| crystal | space group | method | C11 [GPa] | C12 [GPa] | C13 [GPa] | C33 [GPa] | C44 [GPa] | C66 [GPa] |
|---|---|---|---|---|---|---|---|---|
| tetragonal Mn3CoAl4 intermetallic | P4/mmm, #123 | DFT-r2SCAN | 207 | 35.2 | 72.6 | 135 | 129 | 109 |